Simulation summary

At the HSE06 on r2SCAN geometries level, an O atom (bonded to 2 Ga and 1 Zn; 3.16 Å from the defect) at interstitial H (charge +1; as a hydroxyl; nearest metals Ga at 2.3 Å, Ga at 2.6 Å, In at 2.8 Å, In at 3.1 Å and In at 3.1 Å) in amorphous InGaZnO4 quenched at 3 K/ps (remark: such values missed their lab check; a learned potential made the glass) shows a ¹⁷O quadrupolar coupling constant C_Q of 4.55 MHz.